First-principles data

At the r²SCAN+rVV10 level, a free-standing Hf0.5Zr0.5O2 slab (parent phase: polar orthorhombic Pca21, orientation: (101), cation layers: 12) (P ∥ c, alt. Hf/Zr planes, F⁻ ads. on (+) face, O swapped for F on (−) face, 1 each per 37 Å²) (remark: not checked against measurements) shows a relative change in interlayer spacing from the bulk value for cation layers 7 and 8 (layer 1 at the positive face of the polarisation) of -0.3 %, a relative change in interlayer spacing from the bulk value for cation layers 8 and 9 (layer 1 at the positive face of the polarisation) of 0.6 %, a relative change in interlayer spacing from the bulk value for cation layers 9 and 10 (layer 1 at the positive face of the polarisation) of -1.7 %, a relative change in interlayer spacing from the bulk value for cation layers 10 and 11 (layer 1 at the positive face of the polarisation) of 5.3 % and a relative change in interlayer spacing from the bulk value for cation layers 11 and 12 (layer 1 at the positive face of the polarisation) of -9.2 %.
At the r²SCAN+rVV10 level, a free-standing HfO2 slab (parent phase: polar orthorhombic Pca21, orientation: (110), cation layers: 8) (c is the polar axis, O adatoms bound as peroxide, 1 per 36 Å² on each surface) (remark: not checked against measurements) shows an expansion (+) or contraction (−) of the 7–8 cation layer spacing relative to bulk (numbering starts at the face with the higher vacuum level) of -15.6 %.
According to r²SCAN+rVV10, a free-standing (101) film of 8 cation layers cut from polar orthorhombic (Pca21) ZrO2 (polar axis c, with 2 × (OH⁻ added on the positive face and H⁺ added on the negative face) per 37 Å² cell) (remark: not checked against measurements; it may have no barrier to the lower form; only metastable) has a relative change in interlayer spacing from the bulk value for cation layers 7 and 8 (layer 1 at the positive face of the polarisation) of -6.7 %.